Simulation summary

1. NiCdO4 in Imma, at 9 gigapascals: PET-OMat-S (machine-learned potential) (remark: doubtful: it relaxed to a cell whose proportions differ from the given one's by over 8%) V/N 12.5 Å^3/atom
2. YSc4GaN6 in Cmmm: PBEsol V/N 11.5 Å^3/atom